First-principles data

[r²SCAN+rVV10] skippenite (Bi2TeSe2) (space group R-3m, #166): magnetic moment = 0.00 μB/atom
[HSE06 hybrid DFT] Sc2Mn6O9 (space group P-31m, #162): magnetic moment = 0.00 μB/atom
[HSEsol] ordered Cu2ZnSn0.875Ge0.125Te0.875Se3S0.125 (space group Cm, #8): magnetic moment = 0.00 μB/atom
[r2SCAN meta-GGA] Mo2SrSi2C (space group P4/mmm, #123): magnetic moment = 0.00 μB/atom
[r2SCAN meta-GGA] Ag3Y3Sr2NaTe9 (space group Pnma, #62): magnetic moment = 0.00 μB/atom
[r²SCAN+rVV10] La3GeTe2 (space group I4/mmm): magnetic moment = 0.00 μB/atom
[r2SCAN meta-GGA] Mo2AlCuO8 (space group P-1, #2): magnetic moment = 0.00 μB/atom
[r2SCAN meta-GGA] Cs2NaYBr6 (space group R-3m): magnetic moment = 0.00 μB/atom
[r²SCAN+U] V2MnO7 (space group Cc, #9) (remark: the magnetic order is undecided): magnetic moment = 0.00 μB/atom
[r²SCANh] IrZn16P7N24 (space group Pm, #6): magnetic moment = 0.00 μB/atom
[HSE06+D3] RbGeP (space group R3m): magnetic moment = 0.00 μB/atom
[HSEsol] ThCd8Cu16Si7Te32 (space group P-42m, #111): magnetic moment = 0.00 μB/atom
[r2SCAN meta-GGA] BiCeBa2O6 (space group P-1, #2): magnetic moment = 0.00 μB/atom
[r2SCAN meta-GGA] MnNb3O6 (space group C2/m): magnetic moment = 0.00 μB/atom
[r2SCAN meta-GGA] SnTiO3 (space group R3m, #160): magnetic moment = 0.00 μB/atom
[r2SCAN meta-GGA] InTaOs2 (space group Fm-3m, #225): magnetic moment = 0.00 μB/atom
[r2SCAN meta-GGA] LiGeSiN3 (space group Cc, #9): magnetic moment = 0.00 μB/atom
[vdW-DF-cx] Rh2KRb2I9 (space group P-3m1, #164): magnetic moment = 0.00 μB/atom
[r²SCAN+rVV10] Sn2Cu6SiS9 (space group C2, #5): magnetic moment = 0.00 μB/atom
[r2SCAN meta-GGA] Sn19Mn18Sc3 (space group P6/mmm, #191) (remark: the magnetic order is undecided): magnetic moment = 0.00 μB/atom
[r²SCAN+rVV10] AgMoO6As (space group Pna21, #33): magnetic moment = 0.00 μB/atom
[r²SCAN+D4] LuGeSe3 (space group P21/c, #14): magnetic moment = 0.00 μB/atom
[r²SCAN+U+rVV10] KNi2CoO4 (space group Cmmm): magnetic moment = 0.00 μB/atom
[r2SCAN meta-GGA] MgAg3 (space group I4/mmm): magnetic moment = 0.00 μB/atom
[r²SCAN+rVV10] ZnCu2NiSb2 (space group I212121, #24): magnetic moment = 0.00 μB/atom
[r²SCAN+rVV10] ordered Na0.5Li1.5CdIn2S5 (space group P21, #4): magnetic moment = 0.00 μB/atom
[r2SCAN meta-GGA] MnFe4Al (space group Pmma): magnetic moment = 0.00 μB/atom
[r²SCAN+rVV10] Bi3Sr7KTe3 (space group R3, #146): magnetic moment = 0.00 μB/atom
[HSE06 hybrid DFT] Cu2ThTi2O7 (space group P42212): magnetic moment = 0.00 μB/atom
[r²SCAN+rVV10] Sn5In2Ni9Rb2 (space group P-3m1, #164) (remark: the magnetic order is undecided): magnetic moment = 0.04 μB/atom
[r2SCAN meta-GGA] Ta2K4Se9 (space group P1, #1): magnetic moment = 0.00 μB/atom
[r²SCAN+rVV10] Bi2O5 (space group C2/c, #15): magnetic moment = 0.00 μB/atom